Formula & Space group & Case & Functional & Remark & Result \\
\hline
Cs₂RbAg₃As₂ & R3̄m & - & WC & - & ΔH_f -0.4 eV/atom \\
Al₃PO₇ & R3m & neutral aluminum monovacancy, 33-atom host supercell & PBEsol+D3 & - & net spin magnetic moment per cell 3 μ_B; maximum site-projected spin moment 0.397 μ_B \\
Ca₂CuO₃ & Immm & tellurium atom occupying a calcium lattice site, on 1 of 10 sublattice sites & BEEF-vdW & doubtful: it includes the strain energy of another functional's geometry & substitution energy E_sub 5.5 eV \\
Hf3Pt & Pm-3n & - & PET-MAD-S 1.6 (machine-learned potential) & - & V/N 19 Å3/atom \\